Computed values

With HSE, we obtain for In4AlN5 (space group R3m) a volume of 14.4 Å³/atom.